r²SCAN with its own U and V run on La2S5Zr [Pnma, No. 62], on the r2SCAN structure finished: calculated band gap = 1.44 eV
r²SCAN0 run on AgCs2S4V [Fddd, No. 70], on the r2SCAN+rVV10 structure finished: calculated band gap = 3.31 eV
r²SCANh run on wurtzite AlN [P63mc], on the r2SCAN structure finished: calculated band gap = 5.62 eV; vs experimental value: band gap 6.2 eV (2H, direct)
r²SCAN+D4 run on AsS4Tl3 [Pnma, No. 62] finished: calculated band gap = 1.82 eV; vs experimental value: band gap 1.8 eV